Computed values

According to r2SCAN, La<sub>2</sub>Mg<sub>4</sub>RhPd (Amm2) has an ε<sub>2</sub>^inter(0.5 eV) of 59, an ε<sub>2</sub>^inter(0.75 eV) of 41, an ε<sub>2</sub>^inter(1 eV) of 30, an ε<sub>2</sub>^inter(1.25 eV) of 24, an ε<sub>2</sub>^inter(1.5 eV) of 22 and an ε<sub>2</sub>^inter(2 eV) of 20.
At the r2SCAN level, Y<sub>3</sub>O<sub>4</sub>Cl (Cmcm) shows an occupation n_4d per Y atom of 1.2, a VBM-referenced center of mass of the occupied Y 4d partial DOS of -2.02 eV, an occupation n_2p per O atom of 4.9, a VBM-referenced center of mass of the occupied O 2p partial DOS of -1.43 eV, an occupation n_3p per Cl atom of 5.5 and a VBM-referenced center of mass of the occupied Cl 3p partial DOS of -2.22 eV.